{"formula": "InGaZnO₄ with an amorphous structure", "case": "O atom (bonded to 2 In, 1 Ga and 1 Zn; 3.29 Å from the defect) at an O vacancy (charge 0; the missing O was bonded to 1 In and 3 Zn; nearest metals Zn at 1.7 Å, Zn at 1.9 Å, In at 2.0 Å, Zn at 2.5 Å and Ga at 3.5 Å)", "xc": "r²SCAN", "remark": "such values missed their lab check; a learned potential made the glass; it may ionize in a larger cell", "quadrupole coupling C_Q of ¹⁷O [MHz]": 1.46, "field-gradient asymmetry η": 0.31}